Calculated properties

Q: What does DFT (r2SCAN) give for SnCuPdAg (I-4m2)?
A: The frequency of the lowest Γ-point optical mode (negative values denote imaginary frequencies) is 77.12 cm^-1, the phonon resistivity ρ_ph perpendicular to c at room temperature is 10.69 μΩ cm, the ρ_ph(300 K) along c is 10.23 μΩ cm, the dimensionless electron–phonon coupling λ_el-ph is 0.447 and the mean free path of electrons at room temperature is 9.092 nm.

Task: estimate the DFT (PBEsol) result for CaSrBaB2O6 (Cm).
Answer: frequency of the lowest Γ-point optical mode (negative values denote imaginary frequencies) 86.92 cm^-1, average high-frequency dielectric constant 3.392 and mean long-wavelength refractive index 1.842

Task: estimate the DFT (PBEsol) result for Rb2Ag2ThS4 (C2/m) (on the lattice of K2Ag2ThS4).
Answer: frequency of the lowest Γ-point optical mode (negative values denote imaginary frequencies) 63.16 cm^-1, average high-frequency dielectric constant 5.774 and mean long-wavelength refractive index 2.403

Q: What does DFT (r2SCAN) give for double perovskite TaAlSr2O6 (Fm-3m) (-1.2% [001] uniaxial strain)?
A: The frequency of the lowest Γ-point optical mode (negative values denote imaginary frequencies) is 27.36 cm^-1.

Q: What does DFT-LDA give for B2 RuAl (Pm-3m) (+1.5% biaxial strain in the (110) plane, other dimensions held)?
A: The frequency of the lowest Γ-point optical mode (negative values denote imaginary frequencies) is 296.5 cm^-1.

Task: estimate the rev-vdW-DF2 result for SnTeS4 (P2/m).
Answer: frequency of the lowest Γ-point optical mode (negative values denote imaginary frequencies) 63.10 cm^-1

Q: What does hybrid DFT (HSE06) give for CuRuMoW (Pmm2)?
A: The frequency of the lowest Γ-point optical mode (negative values denote imaginary frequencies) is 89.53 cm^-1.

Q: What does DFT (PBEsol) give for GaAl2P2Sb (I-4m2) (+1% biaxial strain in the (001) plane)?
A: The frequency of the lowest Γ-point optical mode (negative values denote imaginary frequencies) is 71.73 cm^-1, the average κ_L at room temperature is 23.07 W/mK, the in-plane (⊥ c) lattice thermal conductivity at room temperature is 27.01 W/mK and the average κ_L at room temperature (isotopically pure) is 23.65 W/mK.